Simulation summary

monoclinic HfO2, interstitial Ag atom, charge 0, spin 1/2, about C1 symmetry, nucleus: O with 4 Hf at 2.11 to 2.32 Å, 2.9 Å from the atom with the most spin | PBEsol on HSE06 geometries (remark: this charge is never the stable one) | isotropic hyperfine parameter a for ¹⁷O -8.24 MHz | anisotropic part b of the ¹⁷O hyperfine interaction (A∥ = a_iso + 2b) -6.43 MHz | e²qQ/h for ¹⁷O 0.43 MHz | ∫(ρ↑ − ρ↓) dV over the atom's Voronoi cell 0.059 electrons
monoclinic ZrO2 [P21/c, no. 14], Ag dopant on a Zr site, charge +2, spin 1/2, about C1 symmetry, nucleus: O with 1 Ag at 2.06 Å and 3 Zr at 2.19 to 2.38 Å, 2.72 Å from the atom with the most spin | HSE06 (remark: a lower, rearranged state exists) | isotropic hyperfine parameter a for ¹⁷O -5.92 MHz | anisotropic part b of the ¹⁷O hyperfine interaction (A∥ = a_iso + 2b) -5.62 MHz | e²qQ/h for ¹⁷O -7.98 MHz | asymmetry parameter η 0.17 | ∫(ρ↑ − ρ↓) dV over the atom's Voronoi cell 0.038 electrons | l = 0 projected spin population in the atom's PAW sphere 0.001 electrons
corundum (Al2O3), Si–Cl defect pair (Si_Al–Cl_O), charge -1, spin 1/2, about C1 symmetry, nucleus: O with 1 Si at 1.87 Å and 3 Al at 1.88 to 1.95 Å, 1.87 Å from the atom with the most spin | PBEsol on HSE06 geometries | isotropic hyperfine parameter a for ¹⁷O -20.2 MHz | anisotropic part b of the ¹⁷O hyperfine interaction (A∥ = a_iso + 2b) -5.68 MHz | e²qQ/h for ¹⁷O -1.72 MHz | ∫(ρ↑ − ρ↓) dV over the atom's Voronoi cell 0.044 electrons
ordered Hf0.5Zr0.5O2 [Pc, no. 7], Ta–Ga defect pair (Ta_Hf–Ga_Hf), polar orthorhombic phase, Hf and Zr in alternate (001) planes, charge -1, spin 1/2, about C1 symmetry, nucleus: O with 1 Ta at 2.04 Å, 1 Zr at 2.13 Å and 1 Hf at 2.15 Å, 2.04 Å from the atom with the most spin | PBEsol on HSE06 geometries | isotropic hyperfine parameter a for ¹⁷O 4.21 MHz | anisotropic part b of the ¹⁷O hyperfine interaction (A∥ = a_iso + 2b) -2.78 MHz | e²qQ/h for ¹⁷O 2.17 MHz | ∫(ρ↑ − ρ↓) dV over the atom's Voronoi cell 0.039 electrons